Calculated properties

When an O atom (bonded to 3 Ga; 2.59 Å from the defect) at an O vacancy (charge 0; the missing O was bonded to 2 Ga; nearest metals Ga at 1.3 Å, Ga at 1.6 Å, Ga at 3.0 Å, Ga at 3.5 Å and Ga at 3.7 Å) in amorphous Ga2O3 is calculated with r2SCAN (remark: not checked against measurements; a learned potential made the glass; includes a lasting rearrangement of the glass; with the core hole its sign may differ), the initial-state oxygen 1s core-electron binding energy minus its mean value in the film without defects is -0.04 eV and the initial-state O 1s core-level shift (CLS) from the same atom's binding energy in the pristine structure is -0.07 eV.
We ran RPBE on rescaled r²SCAN geometries on H at a vacancy trap on the Al sublattice of cubic ScAl in Pm-3m, #221 (H coordinated by 1 Al and 4 Sc, vacancy formation energy included, H referenced to H2 gas and removed Al to elemental Al) (remark: not checked against measurements) and found that its dissolution energy neglecting zero-point vibrations is 1.06 eV and its solution energy including r2SCAN zero-point energy is 1.09 eV.
We ran HSE06-D3(BJ)//r²SCAN+rVV10 on the reaction C2H3O2* + H2O → AcOH + OH* at a full inhibitor layer of acetic acid (bound by AcOH + OH* → C2H3O2* + H2O; 3.9 per nm²) on a-Ta2O5 slab with 4.7 surface OH per nm² (simulation cell cross-section 1.27 nm²) (remark: r2SCAN+rVV10 missed its lab check on layers' densities and losses; includes a rearrangement of the surface; one patch of a glass that a learned potential made; the reference surface relaxed to a lower form; the slab has a lower form) and found that its activation barrier relative to the adsorbed state is 0.21 eV.
When gaseous CoCl(CO) (name: carbonylchlorocobalt) is calculated with binary-encounter-Bethe (BEB) theory on Hartree-Fock orbitals with an ωB97M-V threshold (remark: not checked against measurements; Hartree-Fock's electronic state may differ from DFT's), the rate coefficient for ionization by electron impact (Maxwell–Boltzmann distribution, k_BT_e = 2 eV) is 1.6e-16 m³/s, the rate coefficient for ionization by electron impact (Maxwell–Boltzmann distribution, k_BT_e = 3 eV) is 1.4e-15 m³/s, the rate coefficient for ionization by electron impact (Maxwell–Boltzmann distribution, k_BT_e = 5 eV) is 9.4e-15 m³/s and the rate coefficient for ionization by electron impact (Maxwell–Boltzmann distribution, k_BT_e = 10 eV) is 5.2e-14 m³/s.
When vacancy-mediated fluorine diffusion on the oxygen sublattice in rutile GeO2 (path: the lowest for long-range travel along one line, charge +3) is calculated with r2SCAN (remark: the pair may not be bound; a rival form or path lies close; not checked against measurements), the lowest principal value of the elastic dipole difference, saddle point minus orientation-averaged ground state (positive = expansive) is -8.9 eV, the intermediate principal value of the saddle-point elastic dipole tensor relative to the orientation-averaged ground state (positive = expansive) is 7.5 eV and the largest principal value of the saddle-point elastic dipole tensor relative to the orientationally averaged ground-state dipole tensor (positive for lattice expansion) is 15.2 eV.
When an unsupported nanowire of diameter 1.27 nm with its axis along [100], made of cubic CoAl in Pm-3m, #221 (32 atoms per unit cell, composition Al16Co16) is calculated with r²SCAN on rescaled PBEsol geometries (remark: another spin state competes), the highest atom-resolved magnetic moment is 1.74 μ_B, the algebraically smallest magnetic moment on any atom (largest moment defined as positive) is -0.85 μ_B and the sum of local magnetic moments per 32-atom cell is 5.08 μ_B.
When a 5-layer stack of WSe2 in AbA BcB AbA BcB CbC stacking (sites lettered from the bottom, anions in capitals) is calculated with HSE06 on r²SCAN+rVV10 geometries (remark: not checked against measurements), the valence band maximum at the Γ point with respect to the top-surface vacuum level is -5.258 eV, the wavefunction weight on layer 1 from the bottom at the valence band edge Ev is 5 %, the wavefunction weight on layer 2 from the bottom at the valence band edge Ev is 25 %, the wavefunction weight on layer 3 from the bottom at the valence band edge Ev is 35 %, the wavefunction weight on layer 4 from the bottom at the valence band edge Ev is 28 % and the wavefunction weight on layer 5 from the bottom at the valence band edge Ev is 7 %.
When the gas-phase protolysis RhCp(CO)2 + CH3OH → Rh(CH3O)(CO)2 + CpH is calculated with PW6B95-D3(BJ)//ωB97X-D3(BJ) (remark: the same calculation in ωB97M-V missed its lab check on activation energies; the saddle lies below the separated products), the enthalpic barrier at 298 K from infinitely separated reactants along the singlet reaction path is 109.4 kJ/mol.
We ran HSE06 on the molecular O2 interstitial defect in amorphous InGaO (In/Ga = 2/1) (void-edge site that at charge 0 holds triplet O2 bound end-on to In, O–In = 2.46 Å, distal O not bonded to a metal) (remark: a learned potential made the glass; not checked against measurements, and a related check on crystals missed; one site in one model) and found that its (0/-2) CTL below the CBM is 1.08 eV, its (0/-1) CTL below the CBM is 1.38 eV and its (-1/-2) CTL below the CBM is 0.78 eV.
We ran r²SCAN+rVV10 on an inhibitor layer of butyltrihydroxysilane (bound by Si(nBu)(OH)3 + H* → SiC4H11O2* + H2O) on amorphous SiO2 with 4.1 OH per nm² (1.45 nm² cell, 0.7 molecules per nm²) (remark: one patch of a glass that a learned potential made; the slab has a lower form) and found that its ⟨d(Si–O)⟩ for bonds to the surface is 1.62 Å, its mean Bader charge of the largest adsorbed fragment of a molecule is 0.88 e and its inhibitor-induced change in the dipole moment of the cell, relative to the uninhibited surface, positive if its positive end points away from the surface is 0.47 e Å.
When CH3C(CH)N(ads) → CH3CN(ads) + CH(ads) on Mo(110) is calculated with harmonic transition-state theory on r²SCAN+rVV10//rev-vdW-DF2 (remark: the same calculation in rev-vdW-DF2 missed its lab check on barriers), the base-10 logarithm of the forward reaction rate constant in s⁻¹ at 200 °C is 7.7, the base-10 logarithm of the forward reaction rate constant in s⁻¹ at 300 °C is 8.7, the base-10 logarithm of the forward reaction rate constant in s⁻¹ at 400 °C is 9.4 and the log10 of the reverse rate coefficient in s⁻¹ per surface site at 300 °C, for unit coverages of the reacting species is 0.4.
When an O atom (bonded to 3 In; to 4 In without the defect; 2.84 Å from the defect) at an O vacancy holding one H (charge +1; as H on metal; the missing O was bonded to 1 In and 3 Zn; nearest metals Zn at 2.0 Å, Zn at 2.1 Å, Zn at 2.4 Å, In at 2.5 Å and In at 3.0 Å) in amorphous In-Ga-Zn-O (In:Ga:Zn = 3:1:1) is calculated with r2SCAN (remark: such values missed their lab check; a learned potential made the glass), the ¹⁷O quadrupole coupling constant (C_Q) is 4.56 MHz and the quadrupole asymmetry parameter η is 0.23.
When gaseous RhCp(NCMe) (name: (acetonitrile)(cyclopentadienyl)rhodium) is calculated with binary-encounter-Bethe (BEB) theory on Hartree-Fock orbitals with an ωB97M-V threshold (remark: not checked against measurements; Hartree-Fock's electronic state may differ from DFT's), the electron-impact total ionization cross section (TICS) at 50 eV is 23.2 Å², the electron-impact total ionization cross section (TICS) at 70 eV is 24.3 Å², the electron-impact total ionization cross section (TICS) at 100 eV is 23.7 Å², the electron-impact total ionization cross section (TICS) at 200 eV is 18.9 Å², the electron-impact total ionization cross section (TICS) at 500 eV is 11.2 Å² and the electron-impact total ionization cross section (TICS) at 1000 eV is 6.82 Å².
When the gas-phase dissociative ionization e⁻ + tBuNHNH2 → tBu⁺ + N2H3 + 2 e⁻ (parent molecule: tert-butylhydrazine) is calculated with CCSD(T)//ωB97X-D3(BJ), the thermochemical threshold Eth(0 K) is 9.62 eV.
We ran ωB97M-V/SMD//B3LYP-D4 with no outer waters on [Mg(C3H2O4)(H2O)4] in water (octahedral, singlet, ligand bound by 2 carboxyl O; ligand, in any protonation state: malonate) and found that its HOMO energy is -9.676 eV, its ε_LUMO (orbital may be diffuse) is 0.499 eV, its continuum-model energy of solvation is -322.6 kJ/mol and its total dipole moment is 24.64 D.
We ran r²SCAN+rVV10 on the reaction Al* + 3 F* + 2 CH4(g) → Al vacancy + AlF(CH3)2(g) + 2 HF(g) at a top Al atom (originally bonded to 5 F) on α-AlF3(11-20) (1.39 nm² cell) (remark: this method missed its lab check on which materials etch) and found that its overall reaction energy per removed atom is 8.08 eV.
We ran LC-ωPBE-D3(BJ)/SMD//B3LYP-D4 on HF-induced Si–H bond breaking in the silicon model cluster Si(SiH3)F2–H in water (associative pathway, 3 additional explicit waters, etchant concentration 1 mol/L) (remark: this method missed its lab check; the change with temperature is unreliable) and found that its log10 of the Eyring rate constant per bond (s⁻¹) at 80 °C and 1 M etchant is 3.3.
We ran DD-PBE0 on HSE06 geometries on interstitial Ru in monoclinic HfO2 in P21/c (charge +2, spin 1, about Ci symmetry, nucleus: Hf with 7 O at 2.03 to 2.23 Å, 3.8 Å from the atom with the most spin, mean of 2 alike) (remark: hardly checked against measurements for such a metal; the ground state is unsure; the isotropic part lacks core polarization) and found that its ¹⁷⁷Hf isotropic hyperfine parameter a_iso is 3.91 MHz and its ¹⁷⁷Hf anisotropic hyperfine parameter b (A∥ = a + 2b) is 0.43 MHz.
We ran ωB97M-V/SMD//B3LYP-D4 on Si–O bond cleavage in Si(OH)F2-OSiH3 (SiO2 cluster model) by HO2⁻ in aqueous solution with the anion's O–O bond left intact (associative pathway, 3 additional explicit waters, etchant concentration 1 mol/L) (remark: this method missed its lab check) and found that its IM3 adduct electronic energy (vs. free reactants) is -63.6 kJ/mol, its electronic energy of the fourth transition structure (breaking of the Si–O bond) measured from the reactants at infinite separation is -61.7 kJ/mol and its electronic energy change from the isolated reactants to the product complex is -98.0 kJ/mol.
When a Zn atom (neighbours O at 2.02, 2.08, 2.19 and 2.40 Å; H at 1.58 Å; nearest metal Zn at 2.81 Å; 1.58 Å from the defect) at interstitial H (charge -1; as H on metal; nearest metals Zn at 1.6 Å, Ga at 2.2 Å, Zn at 2.7 Å, Ga at 2.9 Å and In at 3.0 Å) in amorphous In-Ga-Zn-O (In:Ga:Zn = 1:3:2) is calculated with LAK on r²SCAN geometries (remark: such values missed their lab check; a learned potential made the glass; usually not the lowest form at this charge), the ⁶⁷Zn NMR quadrupolar coupling parameter C_Q is -35.5 MHz and the quadrupole asymmetry parameter η is 0.83.
When a pair of neutral Mo and W atoms in vacuum (vs. Ecm, classical scattering on the repulsive part of V(r), lowest state found) is calculated with scalar-relativistic PBE0 (remark: not checked against measurements), the cross section for momentum transfer at an energy of 100 eV is 4.63 Å², the cross section for momentum transfer at an energy of 300 eV is 3.18 Å², the cross section for momentum transfer at an energy of 1000 eV is 1.90 Å² and the cross section for momentum transfer at an energy of 3000 eV is 1.07 Å².
We ran HSE06 (partly with r²SCAN force constants) + T-matrix and Boltzmann transport on Pd on Si's site in 3C-SiC in F-43m (charge +2, no free-carrier scattering, 1e20 defects/cm³) (remark: the same calculation in r2SCAN missed its lab check on dopants that give free carriers; the defect's scattering is probably a little low; may not be converged in the phonon mesh; from a small supercell, whose images affect the defect strongly) and found that its κL (300 K, defect IFC perturbation only) is 322 W/(m·K).
When orthorhombic Al6Re in Cmcm, #63 is calculated with PBEsol + defect scattering theory (remark: not checked against measurements; this defect holds the excess only below a site fraction of about 3e-09 at 400 °C; only the initial slope, as a whole at.% may add far less; may not be converged with the cell's size), the residual resistivity per at.% of excess Re (dilute limit, with Al vacancy as the compensating defect, at the 8f Al site) is 266 μΩ cm.
When the reaction CN* → C* + N* on Rh(111) precovered with 5.0 CH3C per nm² (cell cross-section 1.01 nm^2) is calculated with rev-vdW-DF2 (remark: not checked against measurements), the reaction energy with each species adsorbed separately is 0.03 eV.
When a surface Si atom (bonded to F and 3 N; 2.2 Å below the surface's top heavy atom) of amorphous Si3N4 with 4.3 F and 4.3 NH per nm² is calculated with HSE06 ΔSCF on r²SCAN+rVV10 geometries (remark: its lab check passed, but had no case like this; one small patch, and a learned potential made the glass; the surface is metastable, as it has a lower form), the silicon 2p3/2 ionisation energy referred to the vacuum level and calibrated against one measured line is 107.50 eV and the Si 2p3/2 CLS relative to the substrate component is 0.40 eV.
When an O atom (bonded to 2 In and 1 Ga; to 2 In, 1 Ga and 1 Zn without the defect; 3.55 Å from the defect) at an O vacancy holding one H (charge -1; as H on metal; the missing O was bonded to 2 In and 1 Zn; nearest metals In at 1.9 Å, Zn at 2.2 Å, In at 2.2 Å, Ga at 3.3 Å and Ga at 3.6 Å) in amorphous InGaZnO4 is calculated with LAK on r²SCAN geometries (remark: such values missed their lab check; a learned potential made the glass; it may ionize in a larger cell; metals trap two of the electrons, and in HSE06 such forms are almost never as stable as charge +1; includes a lasting rearrangement of the glass), the ¹⁷O quadrupole coupling constant (C_Q) is 3.02 MHz.
When the reaction Ru(dmbd)(CO)3 → Ru(dmbd)(CO)2* + CO* (Ru(dmbd)(CO)3 = tricarbonyl(2,3-dimethylbutadiene)ruthenium) on bare Co(0001) slab (simulation cell cross-section 0.84 nm²) is calculated with r²SCAN+rVV10 (remark: this method missed its lab check on barriers), the activation barrier relative to the adsorbed state is 0.09 eV and the ETS relative to the separated reactants is -2.72 eV.
When a loss peak (mostly the Si-H stretch of SiH2 bonded to two Ge) in the infrared difference spectrum (after less before, reacting groups only, field normal to the surface, 20 cm-1 line width) of the step Cl* + H* → HCl(g) (with both atoms from the first of two neighbouring top atoms that aren't dimerised (SiH-Cl and SiH-H); each site atom also has an outer H) on otherwise H-covered Ge(001)-2×1, with its top layer of Si (supercell cross-section 2.6 nm²) is calculated with r²SCAN+rVV10 (remark: the product may have lower forms), the wave number (harmonic) is 2224 1/cm.
When the O atom (of those within 4 Å) whose 1s level changes most at an O vacancy (charge +2) in amorphous In-Ga-Zn-O (In:Ga:Zn = 10:1:1) is calculated with r²SCAN with half a core hole (remark: such values missed their lab check; a learned potential made the glass; some sites aren't minima in HSE06; some sites include a lasting rearrangement of the glass), the site-averaged O K-edge onset shift ΔE_onset (16 sites, relative to the same atom in the defect-free cell) is -0.20 eV, the displacement of the oxygen K-edge absorption threshold energy from the same atom's defect-free value, minimum over 16 sites is -1.08 eV, the chemical shift of the O K absorption edge onset relative to the same atom with no defect (top of the range over 16 sites) is 0.28 eV, the O K-edge NEXAFS onset shift scatter (1σ, N = 16 sites) is 0.40 eV, the chemical shift of the O K-edge NEXAFS onset from the same atom's defect-free value, mean across the 3 sites with 3 In and 1 Zn in the first coordination shell is -0.04 eV and the shift of the onset of the O K-edge absorption (relative to the same atom without the defect, mean over the 6 sites where it's bonded to 4 In) is -0.16 eV.
When an O atom (bonded to 2 Ga and 1 Zn; 3.38 Å from the defect) at an O vacancy (charge +2; the missing O was bonded to 1 Ga and 3 Zn; nearest metals Zn at 2.3 Å, Zn at 2.4 Å, Ga at 2.7 Å, Zn at 2.7 Å and Zn at 3.2 Å) in amorphous ternary oxide containing gallium and zinc in a mole ratio of 1 to 5 is calculated with LAK on r²SCAN geometries (remark: such values missed their lab check; a learned potential made the glass), the ¹⁷O quadrupole coupling constant (C_Q) is 5.12 MHz.
When the gas-phase dissociation Al(CH2tBu)Cl2 → AlCl2 + CH2tBu is calculated with B2GP-PLYP-D3(BJ)//ωB97X-D3(BJ) (remark: not checked against measurements), the BDE(0 K) is 3.38 eV.
When decomposition of adsorbed CH2C(CH)CH2 to adsorbed CH2CCH2 and adsorbed CH on Al/Rh-terminated RhAl(110) is calculated with RPBE//rev-vdW-DF2 (remark: the saddle has no imaginary mode on a rigid slab), the reaction barrier measured from the adsorbed reactant is 0.85 eV.